Calculations on a Zn atom (neighbours O at 1.96, 1.97, 1.97 and 2.00 Å; nearest metal Ga at 2.76 Å) in underdense amorphous InGaZnO₄ of density 5.24 g/cm³ (defect-free, quenched sample 2) with LAK ΔSCF on r²SCAN geometries (remark: not checked against measurements; a learned potential made the glass) yield a ΔBE(Zn 2p) relative to the Zn mean in the defect-free film of 0.10 eV.